First-principles data

With GGA-PBEsol, we obtain for the (110) surface of TaZrCN [P4/mmm] (9.0 Å film) a WF of 2.96 eV. With r²SCAN, we obtain for the (0001) face of tellurium-I (d_slab = 17.9 Å) a valence band maximum below the vacuum level of 5.20 eV. Experimentally, Te (P3121) has an ionisation energy of 4.9 eV (photoemission threshold). Calculations on Ta3Ga2 [P4/mbm] with PET-OMAD-S (machine-learned potential) yield a cell volume per atom of 16.2 A^3/atom. Calculations on the (010) surface of HfTiNbN3 [Imm2] (4.4 Å film) with vdW-DF yield a WF of 2.58 eV. With GGA-PBE, we obtain for the (100) surface of TaWN2 [Imm2] (5.8 Å film) an average nearest-neighbor distance of 2.100 Å, a film thickness t from the outermost nuclear positions of 4.204 Å and a shortest interatomic distance of 2.035 Å. Calculations on Si3C [Imm2] with r²SCAN yield a D(E) averaged from about 0.4 eV below to about 0.4 eV above E_F of 0.101 states/eV per atom. Calculations on SnSi2 [I-4m2] with GGA-PBE yield a cell volume per atom of 25.2 A^3/atom. Calculations on a gallium substitutional on silicon in Ge3Si [P-6m2] (1/8 substitution) with GFN1-xTB (tight binding) yield a calculated energy of the lowest unoccupied state relative to the highest occupied state of 0.000 eV. Calculations on the (110) face of magnesium germanium diphosphide [I-42d] (d_slab = 8.2 Å) with GGA-PBEsol yield a valence band maximum below the vacuum level of 5.41 eV. With LDA (VWN), we obtain for the (110) surface of B2 GaCo [Pm-3m] (12.2 Å film) (remark: doubtful: it includes the strain energy of another functional's geometry) a γ_surf of 1.92 J/m². Calculations on MgCd2HgSe4 [Pmm2] with GGA-PBE yield a cell volume per atom of 29.3 A^3/atom. With GGA-PBEsol, we obtain for the (100) face of TiMoN [Imma] (d_slab = 4.1 Å) a γ_surf of 2.21 J/m².